Calculations on Cu2NiRu (#8) (+2% (100) biaxial strain) with DFT (PBE) yield a density of states N(E) averaged over approximately EF ± 0.2 eV of 1.164 states/eV per atom, a Fermi-surface average of vF of 2.066 10⁵ m/s, a near-EF spin polarization of -26.03 %, a largest local spin magnetic moment μ_spin of 0.347 Bohr magnetons, an elastic strain energy of 9.900 meV/atom and an average in-plane stress (tensile positive) of 6.244 GPa.
With DFT (PBEsol), we obtain for C4Mo2SiTi (#156) (P3m1 ordered phase, 30% dissimilar pairs) a density of states N(E) averaged over approximately EF ± 0.4 eV of 0.488 states/eV per atom and an E − E(P3m1 order, 20% unlike pairs) of 24.19 meV/atom.